RbLiSiP₂ [P4₂22] | r2SCAN+rVV10 | energy above the lowest-energy combination of other phases -52 meV atom⁻¹
tungsten disulphide [R3̄m] | r2SCAN with spin-orbit coupling | r2SCAN spin splitting at the valence band maximum 0.000 meV | r2SCAN Rashba coefficient αR at the valence band maximum 0.00 eV Å | spin splitting at the bottom of the conduction band with the r2SCAN meta-GGA 0.000 meV | r²SCAN conduction-band-edge Rashba constant 0.00 eV Å | valence-band-edge valley splitting calculated with r²SCAN 0.000 meV
inverse perovskite LiSrH3 [Pm-3m] | hybrid DFT (HSE06) | theoretical direct band gap 3.94 eV
Ba₅TlGe₂ [I4/mcm] | DFT (r2SCAN) | calculated density 5.27 g/cm^3
CsMn₂Be₂As₃ [Pmma] | r2SCAN+rVV10 | ΔHf -0.44 eV per atom
Li₅AuI₆ [P3m1] | r2SCAN+rVV10 | total magnetic moment per atom 0.00 μB/atom
Ag2MnCl4 [Fd-3m] | r2SCAN+U+rVV10 | atomic volume 23.4 Å³ per atom
MoTcFeB2 [Cmmm], transition: Néel | PBE linear response, Monte Carlo | Néel point calculated by the linear-response method 338 K
chromium(III) arsenate [Cmcm] | r2SCAN+U | ΔHf -1.81 eV per atom [experiment: CrAsO4 (phase not stated): formation enthalpy -1.8347 eV/atom (298.15 K)]
BaCu [P6₃/mmc] | r2SCAN+rVV10 | atomic volume 34.8 Å³ per atom
BaSr₂BN₃ [P4/mmm] | hybrid DFT (HSE06) | theoretical energy band gap 0.79 eV
lithium indium sulfide [Fd3̄m] | TASK | theoretical energy band gap 2.88 eV [experiment: LiInS2 (Pna21): band gap 3.56 eV (298 K)]